* BiLaO3 (space group R3c): DFT-PBE calculated energy band gap 3.20 eV
* rhombohedral HfZr4N5 (space group R-3m): PET-MAD-S 1.6 (machine-learned potential) elastic constant C44 167.7 GPa, Poisson's ratio (Voigt–Reuss–Hill average) 0.241, longitudinal acoustic velocity (polycrystalline average) 6.755 km/s, transverse sound velocity vt of the polycrystalline aggregate 3.945 km/s, ΘD (elastic) 567.9 K
* tungsten(IV) sulfide, ultrathin sheet, +3.2% uniaxial strain in its plane, at right angles to a shortest lattice vector: DFT-PBE energy relative to the unstrained structure 11.93 meV per atom, uniaxial membrane stress (negative in compression) 4.029 N/m
* orthorhombic WTa3Si4 (space group Pmm2): DFT-PBEsol (remark: doubtful: it includes the strain energy of another functional's geometry) formation energy from the elements -0.28 eV atom⁻¹